| Formula | Case | Method | Remark | Result |
|---|---|---|---|---|
| F atom transfer from adsorbed SiFCH3 to the Si-terminated NiSi2(111) surface, leaving SiCH3* | - | harmonic transition-state theory on RPBE//rev-vdW-DF2 | - | log10 of the forward rate constant in s⁻¹ (200 °C) 6.5; log10 of the forward rate constant in s⁻¹ (300 °C) 7.5; log10 of the forward rate constant in s⁻¹ (400 °C) 8.2; log10 of the backward rate constant in s⁻¹ (300 °C, per site at unit coverages) 4.6 |
| single Na atom on S-deficient freestanding monolayer 1T-PtS$_{2}$, with a closest pair of S atoms removed from the top and bottom surfaces | at the transition state for crossing the sheet | r²SCAN+rVV10 | - | distance from the sheet's mid-plane 0.61 Å; Bader charge of Na 0.82 e; Hirshfeld moment of Na 0.02 μB; net spin moment 1 μB; shortest Na-Pt distance 2.56 Å; shortest Na-S distance 2.83 Å |
| reaction Cu(hfac)2* + H* → Cu(hfac)* + Hhfac* on Al-terminated θ-CuAl2(001) | Hhfac: hexafluoroacetylacetone (enol), hfac: hexafluoroacetylacetonate | rev-vdW-DF2 | this method puts whole depositions too far uphill | reaction energy (each species adsorbed separately) -0.64 eV |
| B + Kr system (two neutral atoms in free space) | lowest state found, E$_{int}$/V$_{nn}$, with V$_{nn}$ the nuclear repulsion energy | scalar-relativistic r²SCAN | not checked against measurements | screening function (2.6 Å apart) 0.000101; screening function (2.8 Å apart) 3.18e-05; screening function (3 Å apart) -4.01e-06 |
| wurtzite ZnO doped with 66.7% Mg on the cation sites | (0001) layer under equibiaxial strain of -2%, one Mg$_{32}$Zn$_{16}$O$_{48}$ special quasi-random cell, domain-wall-free polarity inversion through the h-BN-like layered structure | GGA-PBEsol | the same calculation in r2SCAN+rVV10 missed its lab check; real films switch at far lower fields | intrinsic coercive field from the path's steepest slope (forward) 30.4 MV/cm; intrinsic coercive field from the path's steepest slope (backward) 30.6 MV/cm |
| gas-phase reaction YBr → Y + Br | - | r²SCAN-D4//PBE0-D3(BJ) | not checked against measurements | bond dissociation enthalpy at 298 K 442.3 kJ/mol |
| silyl-transfer reaction AlCl3 + SiH2Cl2 → Al(SiHCl2)Cl2 + HCl in the gas phase | - | transition-state theory with Eckart tunneling on r²SCAN-D4//ωB97X-D3(BJ) | not checked against measurements | log10 of the rate constant in cm³ molecule⁻¹ s⁻¹ (100 °C, high-pressure limit) -34.6; log10 of the rate constant in cm³ molecule⁻¹ s⁻¹ (200 °C, high-pressure limit) -30.3; log10 of the rate constant in cm³ molecule⁻¹ s⁻¹ (300 °C, high-pressure limit) -27.4; log10 of the rate constant in cm³ molecule⁻¹ s⁻¹ (400 °C, high-pressure limit) -25.4 |
| amorphous Ta$_{2}$O$_{5}$ surface with an OH density of 4.7 nm⁻² | reaction OH* + AcOH → OAc* + H2O (AcOH = acetic acid), lateral cell area: 1.27 nm² | ωB97M-V//r²SCAN+rVV10 | r2SCAN+rVV10 missed its lab check on barriers; an approximate top, which may be no true saddle; one patch of a glass that a learned potential made; the slab has a lower form | activation barrier (from the adsorbed state) 0.44 eV; transition-state energy (relative to the separated reactants) -1.10 eV |
| adsorbate-free Ru(0001) | band of the in-plane vibration of H bonded to three Ru (the higher in wavenumber of 2 such; one mode per cell) at the reacting site before the step NMe2* + H* → HNMe2 (earlier: HNMe2 dissociates at a bond to H), lateral cell size 1.0 nm² | r²SCAN+rVV10 | not checked against measurements | infrared intensity (per cell, field normal to the surface) 0.1 km/mol |
| otherwise H-passivated Si(001)-2×1 surface | reaction Si2H6(g) → SiH3* + SiH3* (dissociative adsorption; SiH3 goes to the Si atom and SiH3 to the Ge atom) at the two atoms of one dimer (bare Si and bare Ge), 2.36 nm² slab cell | ωB97M-V//r²SCAN+rVV10 | not checked against measurements | adsorption energy before reaction (negative if bound) -0.64 eV; reaction energy (from the separated reactants to the product) -2.55 eV |
| 3C-SiC (F-43m) with Sn on 3.7% of the C sites (1.8×10²¹ cm⁻³) | periodic array of neutral dopants, at the undoped r2SCAN lattice, no spin-orbit coupling | LAK on r²SCAN geometries | not checked against measurements | calculated band gap of the undoped host 2.132 eV; calculated gap between the doped cell's filled and empty bands (at the sampled k-points) 0.486 eV |
| O_i in a-In-Ga-Zn-O (In:Ga:Zn = 2:1:3) | site that forms a peroxide in charge state 0, with one O bonded to In at 2.09 and 2.19 Å and the other to In at 2.20 Å and Zn at 2.24 Å | HISS | a learned potential made the glass; not checked against measurements, and a related check on crystals missed; one site in one model | transition level below conduction band (0/-2) 1.30 eV; transition level above valence band (0/-2) 1.86 eV |